Task: estimate the DFT (r2SCAN) result for tetragonal Sc2Ni3RhSi4 in P-4m2.
Answer: CIELAB lightness 74, CIELAB a* 1, b* -1 and CIELAB chroma C* 2

Q: What does DFT (r2SCAN) give for rhombohedral Sc2SnP in R-3m?
A: The CIELAB lightness is 73, the CIELAB a* is 1, the b* is 0.00 and the CIELAB chroma C* is 1.

Q: What does r2SCAN+rVV10 give for cubic Ag3AsSe4 in P-43m?
A: The CIELAB lightness is 59, the CIELAB a* is -3, the b* is -1 and the CIELAB chroma C* is 3.

Task: estimate the DFT (r2SCAN) result for orthorhombic Pt4CuZn8 in Pmm2.
Answer: CIELAB lightness 83, CIELAB a* 0.00, b* 8 and CIELAB chroma C* 8

Task: estimate the DFT (r2SCAN) result for hexagonal Sc6IrGe2 in P-62m.
Answer: CIELAB lightness 71, CIELAB a* -1, b* 1 and CIELAB chroma C* 2

Q: What does DFT (r2SCAN) give for tetragonal SrY2Ag2 in P4/mbm?
A: The CIELAB lightness is 80, the CIELAB a* is -1, the b* is 9 and the CIELAB chroma C* is 9.

Task: estimate the DFT (r2SCAN) result for monoclinic ordered CaSn0.5Ge0.5 in P2_1/m.
Answer: CIELAB lightness 73, CIELAB a* -4, b* 1 and CIELAB chroma C* 4

Task: estimate the DFT (r2SCAN) result for orthorhombic Sr3InGaSi2 in Imm2.
Answer: CIELAB lightness 71, CIELAB a* -4, b* -2 and CIELAB chroma C* 4

Q: What does DFT (r2SCAN) give for hexagonal Ba5Rh3 in P6_3/mcm?
A: The CIELAB lightness is 76, the CIELAB a* is 0.00, the b* is 1 and the CIELAB chroma C* is 1.

Q: What does DFT (r2SCAN) give for orthorhombic La4Ni2Ag in Cmcm?
A: The CIELAB lightness is 77, the CIELAB a* is 3, the b* is 3 and the CIELAB chroma C* is 4.

Q: What does DFT (r2SCAN) give for cubic HfTaFe4 in F-43m?
A: The CIELAB lightness is 82, the CIELAB a* is 0.00, the b* is 2 and the CIELAB chroma C* is 2.

Task: estimate the DFT (r2SCAN) result for Sr2ScPd4Sn3 in P-4m2.
Answer: CIELAB lightness 76, CIELAB a* 5, b* 0.00 and CIELAB chroma C* 5

Q: What does DFT (r2SCAN) give for tetragonal Mn2WSi in P4/mmm?
A: The CIELAB lightness is 82, the CIELAB a* is -1, the b* is -1 and the CIELAB chroma C* is 2.

Task: estimate the DFT (r2SCAN) result for rhombohedral La4Ni2InB6 in R-3m.
Answer: CIELAB lightness 78, CIELAB a* -2, b* 1 and CIELAB chroma C* 2

Task: estimate the DFT (r2SCAN) result for rhombohedral YScAu4Al2 in R-3m.
Answer: CIELAB lightness 81, CIELAB a* 0.00, b* 7 and CIELAB chroma C* 7

Q: What does DFT (r2SCAN) give for monoclinic Sc4CNS2 in P2/m?
A: The CIELAB lightness is 62, the CIELAB a* is -6, the b* is -2 and the CIELAB chroma C* is 7.

Q: What does DFT (r2SCAN) give for CaPd3Sb in Imma?
A: The CIELAB lightness is 80, the CIELAB a* is 0.00, the b* is 5 and the CIELAB chroma C* is 5.

Task: estimate the DFT (r2SCAN) result for tetragonal Rh2CuAl3 in P4/mmm.
Answer: CIELAB lightness 81, CIELAB a* 1, b* 13 and CIELAB chroma C* 13

Q: What does r2SCAN+rVV10 give for La2PdSb2 in P63mc?
A: The CIELAB lightness is 69, the CIELAB a* is 1, the b* is 2 and the CIELAB chroma C* is 2.

Task: estimate the DFT (r2SCAN) result for tetragonal ThCu2Si2 in I4/mmm.
Answer: CIELAB lightness 77, CIELAB a* -1, b* -2 and CIELAB chroma C* 2

Q: What does DFT (r2SCAN) give for orthorhombic MgCo6Ge6 in Immm?
A: The CIELAB lightness is 72, the CIELAB a* is -1, the b* is 1 and the CIELAB chroma C* is 1.

Q: What does DFT (r2SCAN) give for cubic MgTiCoPt in F-43m?
A: The CIELAB lightness is 80, the CIELAB a* is -2, the b* is 0.00 and the CIELAB chroma C* is 2.

Task: estimate the DFT (r2SCAN) result for hexagonal La3Mg3IrPt2 in P-62m.
Answer: CIELAB lightness 76, CIELAB a* 8, b* 10 and CIELAB chroma C* 13

Q: What does DFT (r2SCAN) give for Ca2Cu7Al in P-4m2?
A: The CIELAB lightness is 87, the CIELAB a* is 3, the b* is 8 and the CIELAB chroma C* is 9.

Q: What does DFT (r2SCAN) give for monoclinic RhIr in C2/m?
A: The CIELAB lightness is 91, the CIELAB a* is -1, the b* is 1 and the CIELAB chroma C* is 2.

Q: What does r2SCAN+rVV10 give for hexagonal LaPdSb in P6_3mc?
A: The CIELAB lightness is 74, the CIELAB a* is 6, the b* is 8 and the CIELAB chroma C* is 10.

Task: estimate the DFT (r2SCAN) result for tetragonal Sr2Ca2Zn in I4/mmm.
Answer: CIELAB lightness 87, CIELAB a* -4, b* 22 and CIELAB chroma C* 22

Q: What does DFT (r2SCAN) give for tetragonal SrRu2Sn2B in P4/mmm?
A: The CIELAB lightness is 70, the CIELAB a* is 2, the b* is -3 and the CIELAB chroma C* is 3.

Q: What does DFT (r2SCAN) give for Sr2PtAg in P21/m?
A: The CIELAB lightness is 74, the CIELAB a* is 4, the b* is 9 and the CIELAB chroma C* is 10.

Q: What does DFT (r2SCAN) give for rhombohedral Ti8C4O3N in R-3m?
A: The CIELAB lightness is 70, the CIELAB a* is 11, the b* is 17 and the CIELAB chroma C* is 20.

Q: What does DFT (r2SCAN) give for monoclinic La2RuCu2 in C2/m?
A: The CIELAB lightness is 80, the CIELAB a* is -1, the b* is 2 and the CIELAB chroma C* is 3.

Q: What does DFT (r2SCAN) give for tetragonal Y5PtGa2 in I4/mcm?
A: The CIELAB lightness is 78, the CIELAB a* is 0.00, the b* is 13 and the CIELAB chroma C* is 13.